Simulation summary

Calculations on YAl2S3 (P-3m1) with PET-OMat-S (machine-learned potential) yield an elastic stiffness constant C44 of 54.34 GPa, a Poisson's ratio νH in the Hill approximation of 0.238, a polycrystalline longitudinal sound velocity of 5.796 km s⁻¹, a transverse sound velocity vt of the polycrystalline aggregate of 3.399 km s⁻¹ and a Debye temperature from elastic constants of 426.4 K.